Computed values

According to rSCAN, GaAl$_{5}$P$_{4}$As$_{2}$ [Cm, #8] (remark: doubtful: it includes the strain energy of another functional's geometry) has an E$_{form}$ of -0.68 eV atom⁻¹.

According to vdW-DF-cx, In$_{6}$PAs$_{2}$Sb$_{3}$ [Cm, #8] has an E$_{form}$ of -0.10 eV atom⁻¹.